DFT results

amorphous InGaZnO$_4$ generated with a cooling rate of 270 K/ps, Ga atom (bonded to 4 O; 3.38 Å from the defect) at an O vacancy holding one H (charge +1; as H on metal; the missing O was bonded to 1 Ga and 3 Zn; nearest metals Ga at 1.8 Å, Zn at 2.1 Å, Zn at 2.3 Å, Zn at 2.8 Å and Zn at 2.9 Å) by LAK on r2SCAN geometries (remark: such values missed their lab check; a learned potential made the glass) → ⁷¹Ga NMR quadrupolar coupling parameter C_Q -14.8 MHz